First-principles data

| Crystal | Symmetry | Functional | Theoretical band gap E$_{g}$ [eV] |
|---|---|---|---|
| RbS$_{5}$Ta | P2$_{1}$/c | r2SCANh | 2.43 |